According to PET-OMAD-S+D3(BJ) (machine-learned potential), Ba₂CuAgCd₂S₅ (No. 8) has an atomic volume of 21.6 Å³ per atom.
According to r2SCAN, KF₂ (No. 139) has an atomic volume of 16.3 Å³ per atom.
According to vdW-DF, Na₂LaTlI₆ (No. 146) (at 2 GPa) has an atomic volume of 41.1 Å³ per atom.
According to LDA, MgYAu₂ (No. 123) has an atomic volume of 19.2 Å³ per atom.
According to HSE06, HfTaNb₄N₆ (No. 187) has an atomic volume of 10.6 Å³ per atom.
At the Stillinger-Weber (force field) level, Zn₄SSe₃ (No. 215) shows an atomic volume of 22.1 Å³ per atom.
According to PBEsol, Sr₂AsI (No. 166) (-1.5% uniaxial strain along [1-100]) has an atomic volume of 34.4 Å³ per atom.
According to r2SCAN, CaSb2TiO6 (R3) has an atomic volume of 15.2 Å³ per atom.